Calculated properties

- L21 Ni₂MnAl: r²SCAN misfit strain ε on Ge(001) (optimal simple match with symmetry preserved) 1.6 %
- wurtzite lithium bromide: r²SCAN r2SCAN work of adhesion to Li(001) 0.17 J/m2, interface energy γ_int with the (001) face of lithium from r²SCAN 0.50 J/m2, ratio of work of adhesion to work of cohesion for the interface with Li(001) (DFT-r2SCAN) 0.19
- AgFeO2 in I-42d: r²SCAN+U ΔEf -1.08 eV/atom
- TiP-type hafnium monophosphide: r²SCAN ε_misfit on AlN(0001) (best match with symmetry retained) 2.1 %, minimum coincidence cell area A_min on AlN(0001) for misfit up to 2% 109 Å², misfit strain for the best simple lattice match to AlN(0001) 15.2 %
- strontium iron arsenide in I4/mmm, no. 139: r²SCAN crystallographic density Dx 5.80 g/cm^3, E_hull (compound itself excluded from the hull) -72 meV/atom, cohesion energy 4.02 eV/atom, electronic density of states at the Fermi level N(EF) 0.08 per eV per atom; vs lab value: density 6.098 g/cm³ (ThCr2Si2 type, single crystal, 250 K, single-crystal x-ray diffraction)
- Cl5 Mn4 N1 in C2/c, no. 15: r²SCAN+U calculated direct band gap 2.94 eV
- Al1 F1 O4 Sr3 in I4/mcm, no. 140: r²SCAN calculated E_gap 5.06 eV
- BaGdFe2O5 in P4/mmm: r²SCAN calculated direct band gap 0.57 eV